Computed values

a-InGaZnO$_{4}$, O atom (bonded to 1 In, 1 Ga and 1 Zn; 3.16 Å from the defect) at interstitial H (charge +1; as a hydroxyl; nearest metals Ga at 2.4 Å, Ga at 2.7 Å, Zn at 2.7 Å, Ga at 2.8 Å and Ga at 3.2 Å) by LAK on r2SCAN geometries (remark: such values missed their lab check; a learned potential made the glass; includes a lasting rearrangement of the glass) -> electric quadrupole coupling constant C_Q of the O-17 nucleus 4.76 MHz